{"formula": "GaAlAs2 (P-4m2) with Zn on 6.25% of the Ga sites (6.8×10²⁰ cm⁻³)", "case": "ordered alloy, periodic array of neutral dopants, at the undoped r2SCAN lattice, no spin-orbit coupling", "xc": "HSE06 on r2SCAN geometries", "remark": "not checked against measurements", "hole–dopant scattering potential (rms matrix element × cell volume) for states 0.55 Å⁻¹ apart and 0.21 eV from the band edge [eV Å³]": 9}
{"formula": "ZnSe (F-43m) at 6.25% Cu occupancy of the Zn site (1.4×10²¹ Cu atoms per cm³)", "case": "neutral dopants on a regular lattice, r2SCAN cell of the dopant-free crystal, SOC off", "xc": "DFT-r2SCAN", "remark": "not checked against measurements", "hole–dopant scattering potential (rms matrix element × cell volume) for states 0.78 Å⁻¹ apart and 0.21 eV from the band edge [eV Å³]": 140}
{"formula": "Si3Ge (space group P-4m2) in which In replaces 0.521% of the Si atoms (1.9×10²⁰ cm⁻³)", "case": "ordered alloy, charge-neutral dopants repeated periodically, Si_2Ge_2-coordinated site, cell at the pristine-host r2SCAN lattice, site symmetry mm2 (C2v), spin-orbit omitted", "xc": "LAK on r2SCAN geometries", "remark": "not checked against measurements; another form is close in energy, and other methods may prefer it", "hole–dopant scattering potential (rms matrix element × cell volume) for states 0.40 Å⁻¹ apart and 0.08 eV from the band edge [eV Å³]": 420}
{"formula": "AlP (F-43m) at 6.25% Be occupancy of the Al site (1.5×10²¹ Be atoms per cm³)", "case": "neutral dopants on a regular lattice, r2SCAN cell of the dopant-free crystal, SOC off", "xc": "HSE06 on r2SCAN geometries", "remark": "not checked against measurements", "hole–dopant scattering potential (rms matrix element × cell volume) for states 0.81 Å⁻¹ apart and 0.16 eV from the band edge [eV Å³]": 37}
{"formula": "P3̅m1 HfS2 with N at 1.7×10²¹ cm⁻³ on 5.56% of S sites", "case": "bulk layered host at its undoped r2SCAN+rVV10 lattice constants, regularly spaced neutral dopants, without spin-orbit effects", "xc": "HSE06 on r2SCAN+rVV10 geometries", "remark": "not checked against measurements", "hole–dopant scattering potential (rms matrix element × cell volume) for states 0.76 Å⁻¹ apart and 0.24 eV from the band edge [eV Å³]": 30}
{"formula": "γ-InSe (R3m) with 2 % of the In atoms substituted by Cd, i.e. 3.4×10²⁰ Cd per cm³", "case": "layered bulk, q = 0 dopants in a periodic supercell, site adjacent to 3 Se and 1 In on the +z side of its layer, cell fixed at the host r2SCAN+rVV10 lattice, dopant site 3m, spin-orbit coupling not included", "xc": "r2SCAN on r2SCAN+rVV10 geometries", "remark": "not checked against measurements; another form is close in energy, and other methods may prefer it", "hole–dopant scattering potential (rms matrix element × cell volume) for states 0.62 Å⁻¹ apart and 0.27 eV from the band edge [eV Å³]": 100}
{"formula": "P-4m2 phase of GaAlAs2 in which magnesium substitutes for 12.5% of the aluminum atoms (1.4×10²¹ dopants per cm³)", "case": "neutral dopants arranged periodically in an ordered alloy, fixed undoped r2SCAN cell, without spin-orbit interaction", "xc": "LAK on r2SCAN geometries", "remark": "not checked against measurements", "hole–dopant scattering potential (rms matrix element × cell volume) for states 0.78 Å⁻¹ apart and 0.23 eV from the band edge [eV Å³]": 69}
{"formula": "CdTe (F-43m) with P on 3.12% of the Te sites (4.5×10²⁰ cm⁻³)", "case": "periodic array of neutral dopants, at the undoped r2SCAN+rVV10 lattice, no spin-orbit coupling", "xc": "HSE06 on r2SCAN geometries", "remark": "not checked against measurements", "hole–dopant scattering potential (rms matrix element × cell volume) for states 0.48 Å⁻¹ apart and 0.18 eV from the band edge [eV Å³]": 48}
{"formula": "SiGe (F-43m) at 6.25% Mg occupancy of the Si site (1.5×10²¹ Mg atoms per cm³)", "case": "neutral dopants arranged periodically in an ordered alloy, fixed undoped r2SCAN cell, without spin-orbit interaction", "xc": "LAK on r2SCAN geometries", "remark": "not checked against measurements", "hole–dopant scattering potential (rms matrix element × cell volume) for states 0.80 Å⁻¹ apart and 0.36 eV from the band edge [eV Å³]": 220}
{"formula": "GaP (F-43m) with C on 1.56% of the P sites (3.9×10²⁰ cm⁻³)", "case": "periodic array of neutral dopants, at the undoped r2SCAN lattice, no spin-orbit coupling", "xc": "LAK on r2SCAN geometries", "remark": "not checked against measurements", "hole–dopant scattering potential (rms matrix element × cell volume) for states 0.50 Å⁻¹ apart and 0.20 eV from the band edge [eV Å³]": 16}